First-principles data

When CdSe (Fm-3m) is calculated with GGA-PBE (remark: without LO-TO splitting), the top zone-centre optical mode is 82 cm⁻¹. Experiment gives CdSe (wurtzite, P63mc) a zone-centre TO phonon of 174.8 cm⁻¹ (single crystal, 300 K, 785 nm excitation, Raman scattering).
We ran PET-MAD-S 1.6 (machine-learned potential) on AgLuS2 (silver lutetium sulfide) (No. 166) and found that its formation enthalpy is -1.54 eV atom⁻¹.
When Sb2AlAs3 (No. 156) is calculated with AM05, the calculated band-gap energy is 0.00 eV.
We ran GGA-PBEsol on KMgAs (P4/nmm) (remark: doubtful) and found that its hole effective mass (harmonic mean over directions) is 0.631 m0.
When PrHg2 intermetallic (No. 191) (+2.4% [1-100]/[0001] shear strain) is calculated with GGA-PBE (remark: not the ground state), the D(E) averaged from about 0.2 eV below to about 0.2 eV above EF is 1.910 states/eV per atom, the average Fermi velocity is 1.580 10⁵ m/s, the spin polarization near the Fermi level is 78.66 %, the maximum local spin moment is 2.255 μB, the ΔE vs. the undeformed cell is 0.710 meV/atom and the σ_shear is 0.387 GPa.
We ran GGA-PBEsol on Ce2BiO2 (cerium bismuth oxide) (No. 139) (-1.5% equibiaxial strain in (100)) and found that its magnetic moment per atom is 0.21 μ_B/atom.
When lithium auride (No. 221) (cell parameters taken from LiHg) is calculated with GGA-PBE, the D(E) averaged from about 0.2 eV below to about 0.2 eV above EF is 0.221 states/eV per atom, the elastic stiffness c11 is 13.48 GPa, the elastic stiffness c12 is 18.41 GPa and the elastic stiffness c44 is 20.44 GPa.
When Au4C3 (R-3m) is calculated with DFT-LDA, the formation enthalpy is 1.65 eV atom⁻¹.